At the DFT-PBEsol level, monoclinic AgFeI₄ [C2] shows a max. atomic spin moment ms of 3.431 μB.

At the MS-PBEl level, trigonal PbMn₂F₆ [P-31m] shows a max. atomic spin moment ms of 4.614 μB.

According to rVV10, CoSi4O10 [P4/ncc] has a max. atomic spin moment ms of 1.912 μB.

At the rev-vdW-DF2 level, hexagonal VTe₂ [P6₃mc] (at 2 GPa) (remark: doubtful) shows a max. atomic spin moment ms of 0.631 μB, a MCA energy (positive for easy-axis anisotropy) of -0.128 meV/atom and a magnetocrystalline anisotropy energy density (positive for an easy axis) of -0.863 MJ/m³.

At the HSE06+D3(BJ) level, trigonal VP₂O₆F₂ [P-3] shows a max. atomic spin moment ms of 0.984 μB.

At the DFT (LDA) level, orthorhombic Mn₂CoPt [Cmmm] (fixed Mn₂CoNi cell) (remark: doubtful) shows a max. atomic spin moment ms of 0.000 μB.

At the DFT-PBEsol level, rhombohedral ZnMn₂GeO₆ [R3] shows a max. atomic spin moment ms of 4.129 μB.

At the DFT-HSE06 level, tetragonal CrGaBr₂F [P4/mmm] (ferromagnetic (110) sheets with alternating magnetization) shows a max. atomic spin moment ms of 3.628 μB.

According to DFT-HSE06, LiLu2RuO6 [C2/m] (on the lattice of LiLa2RuO6) has a max. atomic spin moment ms of 2.176 μB.

At the LDA+U level, monoclinic MnGeI₄ [C2/m] shows a max. atomic spin moment ms of 4.541 μB.

At the DFT-HSE06 level, CdMoF6 [R-3] shows a max. atomic spin moment ms of 1.291 μB.

According to sX-LDA, cubic AgCo₄MnSe₈ [F-43m] has a max. atomic spin moment ms of 4.553 μB.

According to revPBE0, cubic C₄H₁₂Br₄FeAs [F-43m] ([001], [110] shear strain component = +4.5%) has a max. atomic spin moment ms of 3.959 μB.

At the DFT-HSE06 level, tetragonal Cs₂NaVClF₅ [I4mm] shows a max. atomic spin moment ms of 1.869 μB.

According to optB88-vdW, rhombohedral OsTlBr₆ [R-3m] has a max. atomic spin moment ms of 1.615 μB.

According to DFT-HSE06, rhombohedral PbCrF₆ [R-3m] (fixed PbRhF₆ cell) has a max. atomic spin moment ms of 2.026 μB.

At the PBE+U level, BaLuCr2O6 [P1] shows a max. atomic spin moment ms of 2.880 μB.

At the DFT-r2SCAN level, rhombohedral NiGeO₃ [R32] (R32 configuration, 75% heteroatomic pairs) shows a max. atomic spin moment ms of 1.666 μB and an energy measured from that of the R-3 ordering with an unlike-pair fraction of 25% of 36.06 meV/atom.

According to MS-PBEl, Cs2LiCrBr6 [P-3m1] (spins up-up-down) has a max. atomic spin moment ms of 2.965 μB and an E − E(FM start) of -0.566 meV per Cr atom.

At the DFT-r2SCAN level, K2H4FeS2O10 [P-1] shows a max. atomic spin moment ms of 3.674 μB.

At the DFT-r2SCAN level, monoclinic V₃InGa₂O₉ [P2₁] shows a max. atomic spin moment ms of 1.900 μB.

At the GAM level, Y2NiO4 [I4/mmm] shows a max. atomic spin moment ms of 1.254 μB.

According to DFT-r2SCAN, orthorhombic Mg₃MnO₄ [Pmmm] (biaxial ε∥ = -0.8%, (010) plane) has a max. atomic spin moment ms of 4.297 μB, an orbital magnetic moment μL of the most magnetic species of 0.002 μB, a ΔE vs. the undeformed cell of 1.223 meV/atom and an average in-plane stress (σxx + σyy)/2 (tensile > 0) of -2.575 GPa.

According to HSE12s, gadolinium aluminum garnet (Gd₃Al₅O₁₂) (fixed Gd₃Ga₅O₁₂ cell) has a max. atomic spin moment ms of 6.969 μB.